Calculated properties

According to SOGGA, Pb₃GeTeSSe₂ [C2/m, No. 12] (remark: doubtful: it includes the strain energy of another functional's geometry) has a formation energy per atom of -0.4 eV/atom.